{"formula": "Tl2VHCl6", "sg": "P2_1/c", "xc": "r2SCAN+U+rVV10", "mean Tl Bader volume [Å³]": 29.6, "mean V Bader volume [Å³]": 9.4, "mean H Bader volume [Å³]": 2.4, "mean Cl Bader volume [Å³]": 29.7}
{"formula": "Nb3V(PO4)6", "sg": "P1", "xc": "r2SCAN+U", "mean Nb Bader volume [Å³]": 8.8, "mean V Bader volume [Å³]": 7.8, "mean P Bader volume [Å³]": 2.8, "mean O Bader volume [Å³]": 16.4}